First-principles data

Crystal & Symmetry & Functional & D(E$_{F}$) [per eV per atom] \\
\hline
Zr$_{3}$Ga$_{4}$ & Cmcm, orthorhombic & r²SCAN & 0.49 \\
SrNiZnGa & R3m & r²SCAN & 0.46 \\
Ca2AlTiO6 & P21/c & r²SCAN & 0.40 \\
NbMoPt$_{14}$ & P4/mmm, tetragonal & r²SCAN & 0.82 \\
CePt2In7 & I4/mmm & r²SCAN & 0.36 \\
Y3Ag & P4/mmm & r²SCAN & 0.88 \\
AgAl & P4/nmm & r²SCAN & 0.24 \\
SmRuGe & P4/nmm, tetragonal & r²SCAN & 0.70 \\
Sr$_{3}$Zn$_{3}$Bi & P6$_{3}$/m, hexagonal & r²SCAN & 0.39 \\
Sc$_{4}$NiAl$_{12}$ & Im-3m, cubic & r²SCAN & 0.29 \\
Zr2Pt9Ga & P4/mmm & r²SCAN & 0.33 \\
Ti$_{2}$TaSe$_{6}$ & P-31m, trigonal & r2SCAN+rVV10 & 0.41 \\